First-principles data

aqueous cleavage of the Si-Ge bond of Si(OH)-Ge at a corner of a ten-atom cage cut from silicon and capped with H, as on a (111) face, with Si elsewhere (a cluster model of SiGe) by HF, associative pathway, 3 additional explicit waters, etchant concentration 1 mol/L by ωB97M-V/SMD//B3LYP-D4 (remark: this method missed its lab check) -> E_elec(RC) rel. to isolated reactants -34.3 kJ/mol, electronic energy of the first transition structure (Si–F formation accompanied by 2 H transfers) measured from the reactants at infinite separation 1.8 kJ/mol, first-intermediate (adduct) electronic energy relative to the free reactants -10.7 kJ/mol, electronic energy change from the isolated reactants to the second intermediate (bond cleaved, center bearing a new group) -0.1 kJ/mol, electronic energy of TS3 (H transfer) relative to the separated reactants 8.4 kJ/mol, electronic energy of the product complex relative to the isolated reactants -106.9 kJ/mol
reaction Sn(OH)3-OSn(OH)2CH3 + HF (aqueous Sn–O cleavage, tin-oxo resist cluster model), 1 M etchant, 3 more waters treated explicitly, bond from the metal to the incoming group forms first by ωB97M-V/SMD//B3LYP-D4 (remark: this method missed its lab check; includes the metal's uptake of water; the metal may hold too few waters; forms with a further bridge, which can be much lower, were left out) -> E_elec(RC) rel. to isolated reactants -132.6 kJ/mol, Eel(TS1) − Eel(separated reactants) for Sn–F bond formation with H transfer -82.4 kJ/mol, reaction intermediate electronic energy (bond not yet cleaved, incoming non-water group coordinated to the metal, zero at infinitely separated reactants) -160.1 kJ/mol, TS2 electronic energy (Sn-O bond breaks, vs. free reactants) -117.2 kJ/mol, electronic energy of the product complex relative to the isolated reactants -137.3 kJ/mol
the aqueous cleavage of the Nb-O bond of NbO(OH)2-ONbO(OH)2 (a cluster model of Nb2O5) by HF, 3 further explicit waters, etchant at 1 mol/L, a path on which the metal first binds the new group by ωB97M-V/SMD//B3LYP-D4 (remark: this method missed its lab check; includes the metal's uptake of water; the metal may hold too few waters; forms with a further bridge, which can be much lower, were left out) -> E_elec(RC) rel. to isolated reactants -98.0 kJ/mol, Eel(TS1) − Eel(separated reactants) for Nb–F bond formation with H transfer -85.8 kJ/mol, reaction intermediate electronic energy (bond not yet cleaved, incoming non-water group coordinated to the metal, zero at infinitely separated reactants) -145.7 kJ/mol, TS2 electronic energy (Nb-O bond breaks, vs. free reactants) -101.7 kJ/mol, electronic energy of the product complex relative to the isolated reactants -110.7 kJ/mol
aqueous hydrolysis of the silicon–nitrogen bond by H2O in silicon nitride modeled as the SiF3-NHSiH3 cluster, associative reaction in pure water with 2 more waters included explicitly by ωB97M-V/SMD//B3LYP-D4 (remark: this method missed its lab check) -> E_elec(RC) rel. to isolated reactants -22.4 kJ/mol, Eel(TS1, Si-O formation) − Eel(separated reactants) -22.2 kJ/mol, first-intermediate (adduct) electronic energy relative to the free reactants -46.5 kJ/mol, TS2 electronic energy referenced to the free reactants (Si-O bond-forming step) -16.0 kJ/mol, electronic energy ΔE of intermediate 2 (adduct) referenced to the free reactants -23.4 kJ/mol, electronic energy of TS3 (Si–O bond cleavage and H transfer) relative to separated reactants -14.8 kJ/mol
reaction of HF with Ge(SiH3)(OH)F–SiH3 (model compound for SiGe) that cleaves the Ge–Si linkage in aqueous solution, associative pathway, 3 additional explicit waters, etchant concentration 1 mol/L by ωB97M-V/SMD//B3LYP-D4 (remark: this method missed its lab check) -> E_elec(RC) rel. to isolated reactants -31.2 kJ/mol, Eel(TS1) − Eel(separated reactants) for Ge–F bond formation with H transfer -26.5 kJ/mol, first-intermediate (adduct) electronic energy relative to the free reactants -29.3 kJ/mol, TS2 electronic energy (Ge-Si bond breaks, vs. free reactants) 104.5 kJ/mol, electronic energy change from the isolated reactants to the second intermediate (bond cleaved, center bearing a new group) 104.4 kJ/mol, ΔEel for separated reactants → TS3 (2 H transferred) 111.1 kJ/mol
the aqueous oxidation of the Si-H bond of Si(SiH3)2(OH)-H (a cluster model of silicon) by H2O2 with F⁻, 3 further explicit waters, etchant at 1 mol/L, its parts already together, multistep oxidation by ωB97M-V/SMD//B3LYP-D4 (remark: this method missed its lab check) -> E_elec(RC) rel. to isolated reactants -40.9 kJ/mol, Eel(TS1) − Eel(separated reactants) for Si–O bond formation with H transfer 2.0 kJ/mol, Eel(adduct intermediate) − Eel(separated reactants) -2.2 kJ/mol, ΔE(TS2) relative to separated reactants, H-O formation with Si-H and O-O cleavage and H transfer 51.2 kJ/mol, electronic energy of the product complex relative to the isolated reactants -483.9 kJ/mol
Ge-Ge bond oxidation of GeH(GeH3)(OH)-GeH3 (germanium cluster model) by H2O2 with HF in aqueous solution, 3 extra explicit H2O, preassociated etchant at 1 mol/L, multistep oxidation by ωB97M-V/SMD//B3LYP-D4 (remark: this method missed its lab check) -> E_elec(RC) rel. to isolated reactants -42.5 kJ/mol, Eel(adduct intermediate) − Eel(separated reactants) -28.6 kJ/mol, SCF energy of TS2 relative to the separated reactants, Ge-O bond making, Ge-Ge and O-O bond rupture with H transfer 90.5 kJ/mol, electronic energy of the product complex relative to the isolated reactants -416.1 kJ/mol
the aqueous cleavage of the Si-N bond of Si(NH2)3-NHBH2 (a cluster model of SiBN) by water (helped by H3PO4), 3 further explicit waters, etchant at 1 mol/L, associative path by ωB97M-V/SMD//B3LYP-D4 (remark: this method missed its lab check) -> E_elec(RC) rel. to isolated reactants -76.4 kJ/mol, Eel(TS1, Si-O formation) − Eel(separated reactants) -55.8 kJ/mol, first-intermediate (adduct) electronic energy relative to the free reactants -98.3 kJ/mol, Eel(TS2, 2 H transfers) − Eel(separated reactants) -83.5 kJ/mol, electronic energy ΔE of intermediate 2 (adduct) referenced to the free reactants -154.0 kJ/mol, electronic energy of TS3 (H transfer) relative to the separated reactants -135.5 kJ/mol